DFT results

Q: What does r2SCAN+D3(BJ) give for AlGaInS3 [Cm]?
A: The enthalpy of formation is -0.84 eV atom⁻¹.

Q: What does PBEsol give for HgInAsSe [R3m]?
A: The enthalpy of formation is -0.22 eV atom⁻¹.

Q: What does PET-OMat-S (machine-learned potential) give for NbZr2B6 [R-3m]?
A: The enthalpy of formation is -0.91 eV atom⁻¹.

Task: estimate the r2SCAN result for ZnCo2Lu3 [P4/mmm].
Answer: enthalpy of formation -0.30 eV atom⁻¹